DFT results

Crystal & Space group & Case & Functional & Remark & Result \\
\hline
tetragonal HfIn$_{2}$Zn & I-4m2 & - & DFT-PBEsol & - & single-crystal elastic constant C13 56.66 GPa; single-crystal elastic constant C33 142.4 GPa; single-crystal elastic constant C44 45.48 GPa; ν$_{H}$ 0.291; aggregate compressional wave velocity V$_{P}$ 3.924 km/s; transverse sound velocity v$_{t}$ of the polycrystalline aggregate 2.130 km/s \\
monoclinic WAlO$_{4}$ & C2/m & - & r2SCAN+SOC & - & calculated E$_{g}$ (direct) 1.429 eV \\
trigonal ScInGaN$_{3}$ & P3m1 & +1.5% uniaxial deformation along [0001], cell otherwise fixed & PBE0 & - & calculated band gap 3.37 eV \\
rhombohedral In$_{4}$BAs$_{5}$ & R3m & - & PET-OMat-S (machine-learned potential) & without LO-TO splitting & maximum zone-center phonon frequency (no LO-TO splitting) 581 cm^-1 \\